Within PET-OMat-S (machine-learned potential), Cs2YAsSe (P-6m2) (+2.4% uniaxial strain along [11-20]) (remark: doubtful: it relaxed to a cell whose proportions differ from the given one's by over 8%) is found to have an E(ε) − E(0) of 0.126 meV/atom and a uniaxial stress (tension positive) of 0.031 GPa.
GeSi₂N₄ (Pm) (-1.5% uniaxial strain along [010]) was studied in DFT (PBEsol) (remark: doubtful), where its E(ε) − E(0) equals 3.651 meV/atom.
Within PET-MAD-S 1.6 (machine-learned potential), CsLaS₂ (R-3m) (+4.5% shear strain between [0001] and [1-100]) is found to have an E(ε) − E(0) of 4.929 meV/atom and a shear stress τ of 1.105 GPa.
Within DFT (r2SCAN), zinc-blende indium(III) arsenide (F-43m) (+1% uniaxial strain along [111]) is found to have an E(ε) − E(0) of 0.834 meV/atom and a uniaxial stress (tension positive) of 0.927 GPa.
Within GFN1-xTB (tight binding), WMoS₂Se₂ (P-6m2) (-1.5% biaxial strain in the (0001) plane) is found to have an E(ε) − E(0) of 5.154 meV/atom and a mean in-plane stress σ∥ (positive = tensile) of -3.096 GPa.
Within PET-OMAD-S (machine-learned potential), HfTi₄N₅ (R-3m) (+2% biaxial strain in the (0001) plane, other dimensions held) is found to have an E(ε) − E(0) of 13.32 meV/atom and a mean in-plane stress σ∥ (positive = tensile) of 10.46 GPa.
In3GaSe2S2 (P3m1) (+3% biaxial strain in the (0001) plane, other dimensions held) was studied in PBE+D3(BJ), where its E(ε) − E(0) equals 12.13 meV/atom and its mean in-plane stress σ∥ (positive = tensile) equals 2.510 GPa.
Within DFT (r2SCAN), high quartz (silicon dioxide) (+1% uniaxial strain along [11-20]) is found to have an E(ε) − E(0) of 0.553 meV/atom and a uniaxial stress (tension positive) of 1.356 GPa.